Calculated properties

[PBEsol on HSE06 geometries] pseudomorphic AlAs layer on a GaAs(001) substrate, mean line of the regular Ga atoms inside the GaAs in a stack (remark: one small model of the interface): SD of the initial-state Ga 2p CLS over atomic sites = 0.00 eV